DFT results

compound & symmetry & system & functional & nearest-neighbor distance averaged over all atoms [Å] & slab thickness between the outermost nuclei [Å] & minimum nearest-neighbour distance [Å] \\
\hline
InGa₄Bi & #191 & (11-20) surface, t_film = 4.7 Å & PBEsol & 2.836 & 2.931 & 2.651 \\
CaVAs₂O₈ & #12 & (100) surface, t_film = 12.0 Å & PBEsol & 1.747 & 11.69 & 1.584 \\
In₂Ga₂BAs₅ & #119 & (100) surface, t_film = 7.9 Å & r2SCAN & 2.377 & 7.072 & 2.042 \\
Ag₂TeI₄ & #87 & (100) surface, t_film = 8.0 Å & r2SCAN & 2.771 & 7.643 & 2.721 \\